First-principles data

## copper in Fm-3m, no. 225, W solute atom at the (111) surface, surface: unreconstructed (557), step type: A, terrace width: 12.4 Å, step length per W: 7.6 Å, site: step-attached adatom
PBEsol results
Δz above the unrelaxed step-edge atoms: -0.14 Å
lateral offset from the unrelaxed step edge toward the lower terrace: 2.10 Å
minimum W-Cu distance: 2.44 Å

## elemental ruthenium in P63/mmc, no. 194, Ag solute atom at the (0001) surface, non-reconstructed (01-19) vicinal with terraces of mean width 10.5 Å bounded alternately by A and B steps, Ag dopant on a top-layer Ru site where the lower terrace meets the close-packed A step (square-faceted riser), line density 1 per 8.1 Å of step
PBEsol results
Δz above the unrelaxed step-edge atoms: -1.81 Å
lateral offset from the unrelaxed step edge toward the lower terrace: 1.67 Å
minimum Ag-Ru distance: 2.67 Å

## molybdenum in Im-3m, no. 229, In solute atom at the (110) surface, (5 4 -1) vicinal slab, no reconstruction, steps ∥ [1-11], terraces 11.5 Å across, 1 In/8.1 Å of step, In-for-Mo substitution in the surface layer at the step foot
PBEsol results
Δz above the unrelaxed step-edge atoms: -1.71 Å
lateral offset from the unrelaxed step edge toward the lower terrace: 1.58 Å
minimum In-Mo distance: 2.74 Å

## nickel in Fm-3m, no. 225, Cd solute atom at the (111) surface, surface: unreconstructed (557), step type: A, terrace width: 12.0 Å, step length per Cd: 7.3 Å, site: step-attached adatom
PBEsol results
Δz above the unrelaxed step-edge atoms: 0.21 Å
lateral offset from the unrelaxed step edge toward the lower terrace: 2.25 Å
minimum Cd-Ni distance: 2.59 Å

## platinum in Fm-3m, no. 225, H adatom on the (111) surface, unreconstructed vicinal (332), close-packed B-type steps (triangular microfacet), terrace width 12.8 Å, one H per 8.3 Å of step length, H in an fcc site at the step, bound to 2 terrace and 1 step-foot Pt
PBEsol results
Δz above the unrelaxed step-edge atoms: -1.26 Å
lateral offset from the unrelaxed step edge toward the lower terrace: 2.61 Å
minimum H-Pt distance: 1.84 Å

## metallic silver in Fm-3m, no. 225, S adatom on the (111) surface, unreconstructed vicinal (332), close-packed B-type steps (triangular microfacet), terrace width 13.2 Å, one S per 8.6 Å of step length, S in an fcc site at the step, bound to 2 step-edge and 1 terrace Ag
PBEsol results
Δz above the unrelaxed step-edge atoms: 1.58 Å
lateral offset from the unrelaxed step edge toward the lower terrace: -0.78 Å
minimum S-Ag distance: 2.39 Å